At the HSE06 level, Ir replacing Zn (site 5 of 8) in trigonal ZnS in P3m1, no. 156 (1 in every 24 substituted) (remark: doubtful: two programs disagree under PBEsol) shows a highest spin magnetic moment among all atomic sites of 1.668 μ_B.
At the r²SCAN level, Sb substituting for Sn in Nb6FeSn in Pm-3 (1 in 4) shows a spin polarization near the Fermi level of 20.04 %, a total spin moment m_s of the cell of 5.997 μ_B and a highest spin magnetic moment among all atomic sites of 2.695 μ_B.
According to r²SCAN+SOC, the (001) surface of Ta8Pt in Fmmm (20.5 Å film) has a surface energy of 3.0 J m⁻².
At the PBEsol level, a (11-20)-oriented surface of trigonal La2Pt3PdSn2 in P3m1, no. 156 (film thickness 9.2 Å) shows a density of states within about 0.2 eV of the Fermi energy of 0.567 states/eV per atom.
At the PBEsol level, In replacing Si (site 1 of 5) in trigonal VCo2NiSi5 in P3m1, no. 156 (1 in every 20 substituted) shows an energy of substitution of 1.8 eV.
According to PBEsol, triclinic BaCuO4 in P-1, no. 2 has a B_0 of 54 GPa.
At the r²SCAN level, a (11-20)-oriented surface of rhombohedral KBrF6 in R-3m, no. 166 (film thickness 3.8 Å) shows a valence band maximum below the vacuum level of 8.5 eV.
According to SCAN+rVV10, a (110)-oriented surface of orthorhombic PtSbSe in Pmn21, no. 31 (film thickness 9.6 Å) (remark: doubtful: it includes the strain energy of another functional's geometry) has a surface energy of 0.6 J m⁻².
According to r²SCAN+rVV10, trigonal CdZn2Se2Te in P3m1, no. 156 has an average electron effective mass of 0.11 m₀.
At the r²SCAN level, a (100)-oriented surface of orthorhombic Ti2PtAl3 in Cmmm, no. 65 (film thickness 9.5 Å) shows a density of states within about 0.2 eV of the Fermi energy of 0.598 states/eV per atom.
According to r²SCAN, orthorhombic Rb3TaS2Se2 in Fmm2, no. 42 has a directionally averaged hole effective mass (harmonic mean) of 1.423 m₀, a Voigt–Reuss–Hill shear modulus of 6.80 GPa, a Young's modulus (Voigt–Reuss–Hill average) of 17.93 GPa, a Hill-averaged Poisson ratio of 0.318, a longitudinal wave velocity of the polycrystalline aggregate of 2.547 km/s and a transverse sound velocity v_t of the polycrystalline aggregate of 1.316 km/s.
According to PET-OMat-S (machine-learned potential), orthorhombic Sn2Ge3SeTe4 in Imm2, no. 44 has a formation energy from the elements of -0.2 eV per atom.
According to PET-OMat-S (machine-learned potential), Ta replacing Zn in ilmenite-type ZnSiO3 in R-3, no. 148 (1 in every 8 substituted) has an energy of substitution of 2.5 eV.
According to r²SCAN, triclinic Cd2SnGeP3As in P1, no. 1 has a theoretical density of 4.918 g/cc, a mean distance to the closest neighbouring atom of 2.432 angstrom, a cell parameter a of 5.881 angstrom, a unit-cell parameter b of 5.914 angstrom, a unit-cell edge length c of 7.022 angstrom and a mean bond length at the Ge site for 4-fold coordination of 2.366 angstrom.
According to HSE06, Co substituting for Pt (site 4 of 4) in La7RuPt4 in Cm (1 in 12) has a density of states within about 0.4 eV of the Fermi energy of 0.590 states/eV per atom.
According to PBEsol, a neutral Hf vacancy (site 2 of 4) in Hf7C3 in R-3m (30-atom cell, Hf-rich) has a defect formation enthalpy ΔH_f of 8.0 eV.
According to r²SCAN, cubic ZrVMn4 in F-43m, no. 216 (remark: doubtful) has a density of states within about 0.4 eV of the Fermi energy of 0.817 states/eV per atom, a spin polarization near the Fermi level of 13.78 % and a highest spin magnetic moment among all atomic sites of 2.486 μ_B.
According to HSEsol+SOC, a (101)-oriented surface of tetragonal AgBiOSe in P4/nmm, no. 129 (film thickness 7.3 Å) has a theoretical minimum direct energy gap of 0.829 eV.
According to SevenNet-0 (machine-learned potential), tetragonal CuAgMnSiS4 in I-4, no. 82 has a transverse sound velocity v_t of the polycrystalline aggregate of 2.032 km/s and a Debye temperature from elastic constants of 251.6 K.
At the PBEsol level, rhombohedral TaSi6C7 in R3m, no. 160 (remark: doubtful: the average over energy may be far from the value at the Fermi level itself, and can even change the other way) shows a density of states within about 0.4 eV of the Fermi energy of 0.159 states/eV per atom.
According to mBEEF, a neutral Ta vacancy in TaAgS2 in P63/mmc (32-atom cell, from the pure elements) (remark: doubtful: it includes the strain energy of another functional's geometry) has a defect formation enthalpy ΔH_f of 4.3 eV.
At the DD-RSH-CAM level, Au replacing Mn in rhombohedral Na2PbMnCl6 in R3, no. 146 (1 in every 4 substituted) shows a theoretical largest spacing between adjacent energy levels near the Fermi level of 2.777 eV, a total spin moment m_s of the cell of 16 μ_B and a highest spin magnetic moment among all atomic sites of 4.678 μ_B.
At the PBEsol level, tetragonal ZrW4Mo5 in P4/mmm, no. 123 (remark: without LO-TO splitting) shows an ω_max(Γ) of 265 1/cm.
At the vdW-DF-C09 level, C replacing S (2-fold site) in orthorhombic Sb2S3 (1 in every 24 substituted) (remark: doubtful: it includes the strain energy of another functional's geometry) shows an energy of substitution of 5.5 eV.
At the rev-vdW-DF2 level, monoclinic Se8Te3O in C2, no. 5 (remark: doubtful: the cell and its end members may not have kept one structure) shows a ΔH_mix relative to Se2Te (C2) and Se2O (C2) of 56.57 meV atom⁻¹.
According to PBEsol, a (11-20)-oriented surface of hexagonal Ti4SiC2As in P-6m2, no. 187 (film thickness 6.2 Å) has a density of states within about 0.2 eV of the Fermi energy of 0.568 states/eV per atom.
At the TM level, Hf replacing Sc (next to 2 As, 3 P and 1 Sb) in triclinic Sc6P3As2Sb in P-1, no. 2 (1 in every 18 substituted) shows a density of states within about 0.4 eV of the Fermi energy of 0.178 states/eV per atom.
At the HSE06 level, the (010) surface of FrHPo in Amm2 (6.2 Å film) shows an electron affinity χ of 1.9 eV.
According to PBEsol, Zn substituting for B in BaB2VO6 in R-3 (1 in 8) has a density of states within about 0.4 eV of the Fermi energy of 0.248 states/eV per atom, a spin polarization near the Fermi level of 93.60 %, a total spin moment m_s of the cell of 3 μ_B and a highest spin magnetic moment among all atomic sites of 0.952 μ_B.
According to r²SCAN, O substituting for N (site 4 of 5) in TaNb4N5 in Cm (6.67% O) has a cell parameter a of 7.705 angstrom, a unit-cell parameter b of 2.949 angstrom, a unit-cell edge length c of 10.05 angstrom, a ⟨d_NN⟩ (dopant site, 6-fold coordination) of 2.254 angstrom and a per-atom volume change ΔV/V_0 of 0.099 %.
At the MS1 level, a sheet of Zr2TaTe6 in C2/m (2 layers) shows a density of states within about 0.2 eV of the Fermi energy of 0.448 states/eV per atom.
According to HSE06, the (10-10) surface of BaPd2Au in R-3m (8.0 Å film) has a work function of 3.5 eV.